Calculated properties

| compound | case | functional | remark | energy relative to the preferred form with site symmetry 3m [eV] | mean nearest-neighbor distance of Ge [Å] | shortest nearest-neighbor distance of Ge [Å] | longest nearest-neighbor distance of Ge [Å] | displacement of Ge from the lattice site [Å] |
|---|---|---|---|---|---|---|---|---|
| 4H-SiC (P63mc) doped with germanium to 3.0×10²¹ cm⁻³ (6.25% of the silicon sites) | periodic array of neutral dopants, site beside 4 C (hexagonal), at the undoped r2SCAN lattice, a competing form, moved to the site beside 4 C (quasi-cubic), site symmetry 3m | r2SCAN | not checked against measurements | 0.03 | 1.946 | 1.942 | 1.956 | 0.01 |